Calculated properties

* Ru (space group P63/mmc), (11-28) surface, unreconstructed, vicinal to (0001): LDA on rescaled PBEsol geometries (remark: not checked against measurements) work function 4.84 eV [expt.: Ru (hcp, P63/mmc): work function = 4.52 eV (photoelectric)]
* Cu(100) with In in a quarter of its top layer: r2SCAN+rVV10 (remark: the added element's arrangement is assumed) work function 4.52 eV
* (100) cubic Mo surface (space group Im3̄m), 15.8 Å slab, cut between atomic planes 1.58 Å apart, reconstructed in a cell of 4.46 × 4.46 Å: DFT-r2SCAN (remark: r2SCAN probably overstates the clean faces' magnetism) work function 3.98 eV [expt.: work function = 4.4 eV (bcc, single crystal, (100) face, thermionic emission)]